{"formula": "gaseous InBr3(SMe2)", "case": "name: tribromo(dimethyl sulfide)indium", "xc": "ωB97X-D3(BJ)", "largest Br–In–S bond angle [°]": 100}
{"formula": "alpha-quartz SiO2", "sg": "P3221", "case": "Ir on Si's site, net spin 2 μB at charge -1 and 1 μB at charge -2", "xc": "r²SCAN", "remark": "such barriers missed their lab check, and real ones can be far lower", "height of the crossing point above the initial-state minimum in the configuration coordinate diagram, electron capture at q = -1 [eV]": 0.01, "non-radiative electron-capture barrier by Marcus theory, starting from charge state -1 [eV]": 0.00}
{"formula": "NbH3Cp2 adsorbed on Si-terminated NbSi2(10-12) precovered with 4.9 I per nm²", "case": "2.05 nm² cell", "xc": "rev-vdW-DF2", "remark": "the surface itself rearranges", "total net Bader charge summed over the adsorbate atoms [e]": 0.00, "ΔΦ_ads [eV]": -0.80, "highest-frequency harmonic mode of the adsorbate [cm-1]": 3169}
{"formula": "NiSi2", "sg": "Fm-3m", "case": "Pt on Ni's site", "xc": "RPBE", "remark": "not checked against measurements", "elastic dipole P, with Pij = P δij (positive for expansion of the host) [eV]": 8.0}
{"formula": "an O vacancy with added N near the interface of monoclinic HfO2(001) on amorphous SiO2", "case": "0.2 Å into the monoclinic HfO2 from interface 1", "xc": "HISS", "remark": "one site in one model; includes a wider rearrangement of the stack; the same calculation in HSE06 missed its lab check", "CTL (+3/+2) relative to the m-HfO2 VBM [eV]": 1.76, "CTL (+2/+1) relative to the m-HfO2 VBM [eV]": 2.64, "CTL (+1/-1) relative to the m-HfO2 VBM [eV]": 3.14}
{"formula": "reaction 6 AlH3(N(CH3)3)(g) + 1/2 [ScCl3]2(g) → Al3Sc(s) + 3 AlCl(g) + 6 N(CH3)3(g) + 9 H2(g)", "xc": "r2SCAN+rVV10//rev-vdW-DF2", "remark": "this method missed its lab check, putting depositions too far uphill", "reaction energy (electronic) [eV]": 6.12, "thermodynamic driving force as ΔG of reaction at 200 °C, each gas at 1 bar [eV]": -1.17, "thermodynamic driving force as ΔG of reaction at 300 °C, each gas at 1 bar [eV]": -2.57, "thermodynamic driving force as ΔG of reaction at 400 °C, each gas at 1 bar [eV]": -3.99}
{"formula": "otherwise adsorbate-free GaN(10-10) surface", "case": "reaction Ga(CH3)2* → GaCH3* + CH3* (decomposition of an adsorbed fragment; the group's CH3 moves to a surface Ga atom that is three or more bonds from its site, and its Ga atom bonds to a surface N atom that is two bonds from its site) at two bonded surface atoms (Ga-H and N-Ga(CH3)2), 1.32 nm² cell", "xc": "RPBE//r2SCAN+rVV10", "remark": "not checked against measurements", "reaction energy (negative = exothermic) [eV]": -0.21, "ΔE to the best-site product found [eV]": -0.38}
{"formula": "elementary step NHNH* → 2NH* on the Mo(110) surface", "xc": "rev-vdW-DF2", "breaking N–N bond length in the transition state [Å]": 1.80, "rigid-slab imaginary frequency at the first-order saddle point, given as a positive number [cm-1]": 545, "net adsorbate charge at the transition state from Bader analysis [e]": -1.19, "zero-point energy correction to the forward activation energy [eV]": -0.08}
{"formula": "tetragonal W5Si3", "sg": "I4/mcm, No. 140", "case": "vacancy-mediated W self-diffusion jump, 2.47 Å jump with fractional vector 0, 0, -0.5, from the 4b W site to an equivalent one", "xc": "LAK + a wind-force scattering model", "remark": "the same calculation in r2SCAN missed its lab check; its sign is often wrong in transition metals", "electron-wind coefficient K = Z*_wind ρ for current along the jump (negative for a push along the electron flow) [μΩ·cm]": -78}
{"formula": "gas-phase reaction InPhCl2 → InCl2 + Ph", "xc": "PBE0-D3(BJ)", "remark": "not checked against measurements", "reaction enthalpy for bond cleavage at 298 K [kJ mol⁻¹]": 288.9, "molar reaction entropy Δ_rS_m at 298 K and 1 bar [J/(mol K)]": 182}
{"formula": "3C-SiC (F-43m) with Ge on 6.25% of the Si sites (3.0×10²¹ cm⁻³)", "case": "periodic array of neutral dopants, at the undoped r2SCAN lattice, no spin-orbit coupling", "xc": "TASK on r2SCAN geometries", "remark": "not checked against measurements", "v_doped/v_undoped (conduction band velocity, supercell folding corrected, at the filling level for one electron per dopant)": 0.99, "conduction-band unfolding weight at the nominal Fermi energy for one electron per impurity [%]": 99, "site-projected CB weight on Ge (at the filling level for 1 electron/dopant) [%]": 5.7, "CB weight on replaced host atom (undoped, at EF for n = N_dopant) [%]": 4.7}
{"formula": "a-InGaZnO4", "case": "O atom (neighbours Ga at 1.94 Å (which has 5 O), In at 2.08 Å (6 O), Zn at 2.12 Å (5 O), In at 2.39 Å (6 O); 2.18 Å from the defect) at an O vacancy (charge +2; the missing O was bonded to 1 In and 3 Zn; nearest metals Zn at 2.0 Å, Zn at 2.1 Å, In at 2.3 Å, Zn at 2.6 Å and In at 3.2 Å)", "xc": "r²SCAN", "remark": "not checked against measurements; a learned potential made the glass; without the cell's charged background, about 0.2 eV higher per unit of positive charge; with the core hole its sign may differ", "initial-state O 1s binding energy relative to the average for oxygen in the defect-free film [eV]": 0.39, "ΔEB(O 1s, initial state) with respect to the same site in the defect-free cell [eV]": 0.97}
{"formula": "NiAl", "sg": "Pm-3m", "case": "(4 4 -1) surface, unreconstructed, vicinal to (110), lowest-energy edge termination in PBEsol at midway chemical potentials, whose least coordinated atom is Al with 7 neighbours, with 0.5 more Al atoms per period than the crystal and its terraces would have", "xc": "GGA-PBEsol", "remark": "not checked against measurements", "work function [eV]": 4.65}
{"formula": "bare TiN(100)", "case": "surface Ti atom (bonded to 5 N, and to N of the adsorbate; level with the adsorbate-free surface's top heavy atom; one of 2 alike) beside intact adsorbed Hf(NMe2)4, coverage 0.86 per nm²", "xc": "r2SCAN ΔSCF on r2SCAN+rVV10 geometries", "remark": "its lab check passed, but had no case like this", "Ti 2p3/2 binding energy shift relative to the substrate peak [eV]": 0.19, "Ti 2p3/2 CLS in the initial-state approximation, relative to the substrate peak [eV]": 0.28, "screening component of the substrate-referenced titanium 2p3/2 binding-energy shift [eV]": -0.09}
{"formula": "one Ga atom on free-standing graphene with a Stone-Wales defect", "xc": "rev-vdW-DF2 on r2SCAN+rVV10 geometries", "remark": "the same calculation in r2SCAN+rVV10 missed its lab check", "depth of the deepest binding site below the free-atom energy (positive if bound) [eV]": 1.62, "transition-state energy for penetration relative to the free atom [eV]": 3.58, "energy of the most strongly bound site measured from the adatom state on the pristine sheet [eV]": -0.60, "transition-state energy for passing through the sheet, relative to an adatom on the pristine sheet [eV]": 4.59}
{"formula": "AuCu3-type MgPd3", "xc": "RPBE", "remark": "not checked against measurements", "SF, summed over both spins [Å⁻²]": 36.0, "average carrier speed at the Fermi level [×10⁵ m/s]": 5.62, "N(EF) [states/(eV atom)]": 1.05}